Calculated properties

Formula & Space group & Functional & Volume per atom [Å^3/atom] \\
\hline
Ni$_2$PdF$_6$ & P4$_2$/mnm & r2SCAN+U & 12.1 \\
Mo$_2$IrPt & Pmm2 & r2SCAN & 14.9 \\